Calculated properties

Task: estimate the DFT-LDA result for the Ba-Pt-Al compound BaPtAl3 (I4mm, tetragonal) (keeping the BaPtSi3 lattice).
Answer: density of states within about 0.2 eV of the Fermi energy 0.621 states/eV per atom

Q: What does DFT (PBEsol) give for the Ti-Ag-Pd-Ga compound Ti2AgPdGa2 (P-6m2, hexagonal) (at 12 GPa)?
A: The density of states within about 0.2 eV of the Fermi energy is 0.669 states/eV per atom.

Q: What does r2SCAN+D3(BJ) give for Pt2SSe3 (Cm) (at 4 GPa)?
A: The density of states within about 0.2 eV of the Fermi energy is 0.175 states/eV per atom.

Task: estimate the WC result for the Hf-Ag-In compound HfAg2In (Fm-3m, cubic).
Answer: density of states within about 0.2 eV of the Fermi energy 0.356 states/eV per atom and mean magnitude of the group velocity on the Fermi surface 7.075 10⁵ m/s